{"formula": "CsRb2KS2", "sg": "P-4m2", "xc": "GGA-PBEsol", "lowest optical phonon frequency at Γ (imaginary shown as negative) [cm-1]": 46.05, "mean high-frequency relative permittivity": 3.351, "directionally averaged long-wavelength refractive index": 1.831, "extraordinary minus ordinary refractive index": 0.002}
{"formula": "Ga4Al2As5Sb", "sg": "P3m1", "xc": "HSE", "lowest optical phonon frequency at Γ (imaginary shown as negative) [cm-1]": 38.06}
{"formula": "InB3Sb2As2", "sg": "Amm2", "xc": "MACE-MPA-0 (machine-learned potential)", "lowest optical phonon frequency at Γ (imaginary shown as negative) [cm-1]": 46.43}
{"formula": "GaInTe2", "sg": "P3m1", "xc": "DFT-LDA", "lowest optical phonon frequency at Γ (imaginary shown as negative) [cm-1]": 17.64}
{"formula": "Al4InPAs4", "sg": "R3m", "case": "+1.5% axial strain along [0001] at fixed cross-section", "xc": "GGA-PBEsol", "lowest optical phonon frequency at Γ (imaginary shown as negative) [cm-1]": 40.67}
{"formula": "YAl2 (yttrium dialuminide)", "sg": "P6/mmm", "xc": "r²SCAN", "lowest optical phonon frequency at Γ (imaginary shown as negative) [cm-1]": 162.3}
{"formula": "ilmenite-type NaNbO3", "sg": "R-3", "case": "-2% biaxial strain in the (0001) plane", "xc": "r²SCAN", "lowest optical phonon frequency at Γ (imaginary shown as negative) [cm-1]": 165.0, "mean high-frequency relative permittivity": 3.738, "directionally averaged long-wavelength refractive index": 1.933, "extraordinary minus ordinary refractive index": -0.375}
{"formula": "GaAl3N4", "sg": "P-43m", "case": "+0.75% biaxial strain in the (001) plane", "xc": "r²SCAN", "lowest optical phonon frequency at Γ (imaginary shown as negative) [cm-1]": 242.3, "Tr(κL)/3 at 300 K [W m-1 K-1]": 122.5, "in-plane (⊥ c) lattice thermal conductivity at 300 K [W m-1 K-1]": 122.6, "c-axis lattice thermal conductivity at 300 K [W m-1 K-1]": 122.1, "directionally averaged lattice thermal conductivity at 300 K without isotope scattering [W m-1 K-1]": 128.3}
{"formula": "rutile GeO2", "sg": "P42/mnm", "case": "+3.6% shear strain between [001] and [100]", "xc": "rigid-ion Morse (force field)", "lowest optical phonon frequency at Γ (imaginary shown as negative) [cm-1]": 210.9}
{"formula": "Ba2N2Te", "sg": "C2/m", "xc": "HISS", "lowest optical phonon frequency at Γ (imaginary shown as negative) [cm-1]": 63.42}
{"formula": "CuNiIrBa", "sg": "R3m", "case": "-0.8% biaxial strain parallel to (0001)", "xc": "PET-OMat-S (machine-learned potential)", "lowest optical phonon frequency at Γ (imaginary shown as negative) [cm-1]": 52.02}
{"formula": "Zn3Cd2Se4Te", "sg": "R3m", "xc": "r²SCAN", "lowest optical phonon frequency at Γ (imaginary shown as negative) [cm-1]": 21.59}